Task: estimate the HSE06 result for a C atom (bonded to 3 Si at 1.99 to 2.00 Å; 0.0 Å from the defect's centre; 0.4 Å into the amorphous SiO2 from the interface at the Si face (0001) of 4H-SiC) at a C dangling bond (backed by three Si, a C adatom over a second-layer C) (charge 0; spin moment 1 μB; 0.4 Å into the amorphous SiO2 from the interface at the Si face (0001) of 4H-SiC) in a stack of SiO2 on the polar faces of 4H-SiC (model 2) (remark: one small model of the interface).
Answer: intrinsic-atomic-orbital (IAO) charge of C (ground state) -0.68 e